First-principles data

Ag1 Se4 Y6 (Cmcm) / r2SCAN+rVV10 / Fermi-level density of states 0.55 per eV per atom
BaSr3As3 (P213) / r2SCAN+rVV10 / Fermi-level density of states 0.99 per eV per atom
AgGaAl4 (P2/c) / DFT-r2SCAN / Fermi-level density of states 0.34 per eV per atom
Fe3 Mo1 (P4/mmm) / DFT-r2SCAN / Fermi-level density of states 0.56 per eV per atom